Simulation summary

We ran rMS-RPBEl on the V_Rh^{0} defect in tetragonal AsLaORh (P4/nmm) (32-atom cell) and found that its average DOS within approximately ±0.4 eV of the Fermi level is 0.384 states/eV per atom.

When H substituting for O in anti-CdI2-type Ti2O (P-3m1) (1 in 9) is calculated with r²SCAN, the average DOS within approximately ±0.4 eV of the Fermi level is 0.464 states/eV per atom.